Simulation summary

When one impact of a neutral 25 eV Cl atom on bare (100)-oriented TiN surface (at normal incidence, lateral offsets 1.08 Å from N at the top and 1.12 Å from Ti 0.2 Å down from the top, surface at 0 K) is calculated with r2SCAN molecular dynamics (remark: the total energy wasn't well conserved; one trajectory, not a mean), the maximum recoil energy of any Ti target atom is 8.65 eV and the maximum recoil energy of any N target atom is 3.31 eV.